Calculated properties

r2SCAN with the gap of HSE06, with independent particles predicts that orthorhombic GeClF (Pnma) has an extinction coefficient k of the film at 193 nm of 1.12 and a film refractive index at 193 nm of 2.05.
r2SCAN+rVV10, with independent particles predicts that tetragonal ThSnS (P4/nmm) has an extinction coefficient k of the film at 193 nm of 2.13, a film refractive index at 193 nm of 1.87 and a thickness for OD 3 at 193 nm of 50 nm.